Calculated properties

## hexagonal PdVAs (P6̄2m, #189)
DFT-r2SCAN results
volume per atom: 15.6 A^3/atom

## Ba2O(O2) (P4/nmm)
DFT-r2SCAN results
volume per atom: 18.5 A^3/atom